Simulation summary

compound; space group; case; method; result
LaPdGa₂Si; Imm2; -; optB86b-vdW; DOS within ~0.2 eV of EF 0.265 states/eV per atom
HfNi₂Si₂; I4/mmm; -; GGA-PBEsol; lowest optical phonon frequency at Γ (imaginary shown as negative) 139.8 cm-1
C₂HgN₂S₂; C2/m; pressure: 0.5 GPa; r2SCAN+D3(BJ); lowest optical phonon frequency at Γ (imaginary shown as negative) 30.57 cm-1
SiGe; P3̄m1; (0001) plane strained biaxially by +1.5%; Tersoff (force field); "strain energy per atom 5.833 meV per atom; average in-plane stress (tensile positive) 2.866 GPa"